DFT results

formula & space group & case & functional & remark & result \\
\hline
ordered CaHf$_{0.5}$Zr$_{0.5}$N$_2$ & P2/m & - & r2SCAN with spin–orbit coupling & The undoped crystal's own electrons and holes change the coefficient by 10 μV/K or more up to 10¹⁸ per cm³ at 900 K, and the second set's often at heavier doping and lower temperature too. Those values hang on the gap, and on giving electrons and holes the same relaxation time. r2SCAN usually makes a gap too narrow. HSE06 gives these bands a gap of 1.37 eV & electrical conductivity per relaxation time σ/τ of the undoped material at 600 K 0.0024 ×10¹⁸ per Ω m s; electrical conductivity per relaxation time σ/τ of the undoped material at 900 K 0.065 ×10¹⁸ per Ω m s \\
double perovskite Sr$_2$InTaO$_6$ & - & calculated at 600 K & r2SCAN meta-GGA & - & κ$_{ph}$ 2.3 W/(m·K); isotopically pure κ$_{ph}$ 2.3 W/(m·K); phonon thermal conductivity for a grain size of 100 nm 2.0 W/(m·K); thermal diffusivity α (lattice only) 0.79 mm²/s; heat capacity at constant volume (C$_v$) 2.91 MJ/(m³ K); heat-capacity-weighted anharmonic linewidth (% of frequency) 6.4 \\